## ScAlO3 (space group R3c), (11-20) surface, 7.6 Å film
DFT (PBEsol) results
electron affinity (EA): 2.89 eV